First-principles data

A surface Cu atom (bonded to 9 Cu, and to Ta of the adsorbate; 0.1 Å below the adsorbate-free surface's top heavy atom) beside the adsorbed product of the step TaCl5 → TaCl4* + Cl* on pristine Cu(111) (coverage 1.14 per nm²) was studied in r2SCAN+rVV10 (remark: the product may have lower forms), where its shortest bond length Cu-Cu equals 2.43 Å, its longest bond length Cu-Cu equals 2.57 Å and its bond length Cu-Ta (to the adsorbate) equals 2.41 Å.